Calculated properties

Task: estimate the r2SCAN result for the (11-20) surface plane of CaCuP (calcium copper phosphide) [No. 194] (4.0 Å film).
Answer: EA 2.76 eV

Task: estimate the PBEsol+D3(BJ) result for the (10-10) wurtzite aluminum nitride surface [No. 186] (5.4 Å film).
Answer: EA 3.17 eV
In the lab, AlN (wurtzite, P63mc) shows an electron affinity of 1.9 eV (298 K).